Crystal; Case; Functional; Remark; Isotropic part of the nitrogen-14 hyperfine tensor [MHz]; ¹⁴N anisotropic hyperfine constant b (A∥ = a + 2b) [MHz]
β-Si3N4; v_Si-O_i complex, charge -3, spin 1/2, about Cs symmetry, nucleus: N with 2 Si at 1.61 to 1.62 Å, 2.71 Å from the atom with the most spin, mean of 2 alike; r²SCAN on HSE06 geometries; in a test radical the isotropic part was over 25% off the all-electron value; 3.06; 1.36